Simulation summary

ScTeCl, 2D sheet by HSEsol -> electron affinity (EA) 4.67 eV
Ni3Au3Sn2 (space group R-3m, no. 166), +2% biaxial strain parallel to (10-10) by DFT-r2SCAN -> c-axis lattice parameter 24.63 Å, crystal density 12.70 g cm⁻³, mean distance to the closest neighbouring atom 2.596 Å, minimum distance from Sn to its nearest neighbors 2.480 Å, d_max from Sn to its first coordination shell 2.958 Å, lattice strain perpendicular to the (10-10) planes -2.765 %
Ga2SeTe2, 2D sheet by DFT (LDA) -> density of electronic states g(E) within roughly 0.2 eV on either side of the Fermi level 0.390 states/eV per atom
SnGeSi2O8 (space group Pmmm) by DFT-PBEsol -> hole effective mass (harmonic mean over directions) 1.350 m_e
TiNiCu2Al8 (space group P422, no. 89), +2.4% biaxial strain parallel to (110) by EAM (force field) -> mean atomic volume 16.9 Å^3/atom
SnSi6C7 (space group R3m, no. 160), at 2 GPa by DFT-r2SCAN -> hole effective mass (harmonic mean over directions) 0.605 m_e
MoVS3Se (space group P3m1) by r2SCAN+rVV10 -> density of electronic states g(E) within roughly 0.2 eV on either side of the Fermi level 0.174 states/eV per atom, spin polarization near EF -60.91 %, maximum site-projected spin moment 0.965 Bohr magnetons
hcp Sc (space group P63/mmc) by DFT (LDA) -> basal-plane ρλ 12.79 10⁻¹⁶ Ω m², out-of-plane (c-axis) ρλ product 4.828 10⁻¹⁶ Ω m²